Calculated properties

## Ba2Zn2ClF7 in P21/m
r2SCAN+U, scaled to measurement results
Mn²⁺ emission energy (r2SCAN+U): 1.93 eV

## NiAs-type ScTe(10-12) surface
r2SCAN+rVV10 results
work function: 3.23 eV

## LaRu2B2 in Fddd
PBE results
ρ: 7.91 g/cm3
signed distance to the hull of all other phases (positive above): -67 meV atom⁻¹
cohesive energy: 6.56 eV/atom
DOS at the Fermi level: 0.42 per eV per atom

## PdHf2S6 in P-3m1
r2SCAN results
formation energy per atom: -1.27 eV/atom